DFT results

r²SCAN+rVV10 predicts that Ir4Rh2NiAl7 (C2/m) (remark: doubtful: it includes the strain energy of another functional's geometry) has an E$_{f}$ of -1.0 eV atom⁻¹. AM05 gives Zn$_{2}$RbI$_{5}$ (C2, #5) an E$_{f}$ of -0.9 eV atom⁻¹. MS2 gives WHf$_{4}$N$_{4}$ (I4/m, #87) (remark: doubtful: it includes the strain energy of another functional's geometry) an E$_{f}$ of -1.5 eV atom⁻¹. MS-PBEl gives Nb8CuNi3 (C2/m) (remark: doubtful: it includes the strain energy of another functional's geometry) an E$_{f}$ of -0.1 eV atom⁻¹.